DFT results

Crystal, Symmetry, Theory, Result
rhombohedral NiAgSn₆, R-3, hybrid DFT (HSE06), formation energy 0.06 eV per atom
tetragonal CaSc₂CSn, P4/mmm, DFT (PBEsol), computed electronic band gap 0.00 eV